formula & symmetry & method & result \\
\hline
RbVTeO₆ & P1, #1 & r²SCAN & static dielectric constant ε_0 38.8 \\
ThAl₃C & Cmcm, #63 & r²SCAN, from the optical spectrum & ħω_p (Drude) 4.84 eV \\
W₂PSe₄Cl₃ & R3, #146 & r²SCAN+rVV10 with independent particles and HSE06's gap, at long wavelengths & Δn(ω→0) in the IPA 0.536; n(0) (IPA) 2.71 \\
AlSbI & P3̄m1, #164 & HSE06 & computed smallest direct gap 1.54 eV \\